Simulation summary

Within HSE06, interstitial Fe in alpha-Al2O3 in R-3c (charge 0, spin 1, about S6 symmetry, nucleus: O with 4 Al at 1.85 to 2.05 Å and 1 Fe at 2.13 Å, 2.13 Å from the atom with the most spin, mean of 6 alike) is found to have an isotropic part of the ¹⁷O hyperfine tensor of -17.7 MHz, an anisotropic ¹⁷O hyperfine coupling constant b (A∥ = a + 2b) of -3.10 MHz, a Voronoi spin population of the atom of 0.019 electrons, an integrated s spin density inside the atomic PAW sphere of 0.004 electrons and a p-orbital spin population in the atom's PAW sphere of 0.014 electrons. A pair made of a Si-on-Hf substitution and an O self-interstitial in monoclinic hafnium oxide in P21/c (charge +1, spin 1/2, about C1 symmetry, nucleus: O with 1 O at 1.32 Å and 2 Hf at 2.20 to 2.53 Å, 1.32 Å from the atom with the most spin) was studied in HSE06, where its isotropic part of the ¹⁷O hyperfine tensor equals -28.5 MHz, its anisotropic ¹⁷O hyperfine coupling constant b (A∥ = a + 2b) equals -61.3 MHz, its oxygen-17 quadrupole coupling constant (QCC) equals -15.2 MHz, its asymmetry parameter η equals 0.78, its Voronoi spin population of the atom equals 0.337 electrons and its integrated s spin density inside the atomic PAW sphere equals 0.005 electrons. A pair made of a C-on-O substitution and a Mg-on-Si substitution in α-quartz silica (charge 0, spin 1, about C1 symmetry, nucleus: O with 2 Si at 1.62 Å, 2.97 Å from the atom with the most spin) was studied in PBEsol on HSE06 geometries (remark: the ground state is unsure), where its isotropic part of the ¹⁷O hyperfine tensor equals -9.19 MHz, its anisotropic ¹⁷O hyperfine coupling constant b (A∥ = a + 2b) equals -1.09 MHz, its oxygen-17 quadrupole coupling constant (QCC) equals -5.66 MHz and its Voronoi spin population of the atom equals 0.018 electrons. Within r2SCAN on HSE06 geometries, a pair made of a C-on-O substitution and an O-site vacancy in ordered Hf0.5Zr0.5O2 in Pc (polar orthorhombic phase, Hf and Zr in alternate (001) planes, charge +1, spin 1/2, on the O site with 2 Hf and 2 Zr at a mean 2.19 Å and the O site with 2 Hf and 2 Zr at a mean 2.19 Å, about C1 symmetry, nucleus: O with 2 Hf at 2.04 to 2.13 Å and 1 Zr at 2.14 Å, 2.84 Å from the atom with the most spin) (remark: this charge is never the stable one; in a test radical the isotropic part was over 25% off the all-electron value) is found to have an isotropic part of the ¹⁷O hyperfine tensor of -11.1 MHz and an anisotropic ¹⁷O hyperfine coupling constant b (A∥ = a + 2b) of -6.02 MHz.